Computed values

* rutile titanium dioxide: MACE-MPA-0 (machine-learned potential) E − E_anatase 29.34 meV/atom